With r2SCAN molecular dynamics, we obtain for the recoil ejection of Cl from the surface of H-terminated Si(111) (one H per surface Si) after addition of 1.7 HCl per nm² (Cl recoil perpendicular to and away from the surface, site 0.26 Å below the outermost atom, 1 Cl–Si surface bond, cell area 1.15 nm², 0 K) (remark: not checked against measurements) an outward E_kin of Cl after escape (estimate for 4.911 eV recoil) of 0.16 eV and an outward E_kin of Cl after escape (estimate for 6.12 eV recoil) of 1.55 eV.
With hybrid DFT (HSE06), we obtain for Fe on Hf's site in monoclinic HfO2 in P21/c (charge -2, spin 2, about C1 symmetry, nucleus: Hf with 7 O at 1.96 to 2.29 Å, 3.85 Å from the atom with the most spin) (remark: hardly checked against measurements for such a metal; the isotropic part lacks core polarization) a ¹⁷⁷Hf HFC principal value Aii (lowest in magnitude) of 2.42 MHz, a principal component of A(¹⁷⁷Hf) with the second-largest magnitude of 2.57 MHz and a ¹⁷⁷Hf principal hyperfine coupling constant (largest in magnitude) of 2.92 MHz.